Computed values

Formula  Symmetry  Case  Method  Remark  Fermi contact hyperfine coupling a_iso of ¹⁷O [MHz]  Anisotropic ¹⁷O hyperfine coupling constant b (A∥ = a + 2b) [MHz]  Nuclear quadrupole coupling constant of ¹⁷O [MHz]  Voronoi atomic spin population ρ [electrons]
alpha-quartz SiO2  P3221  N_i defect, charge -2, spin 1/2, about C1 symmetry, nucleus: O with 2 Si at 1.58 to 1.74 Å, 2.57 Å from the atom with the most spin  DD-PBE0 on HSE06 geometries  this charge is never the stable one  2.30  -1.26  -4.94  0.003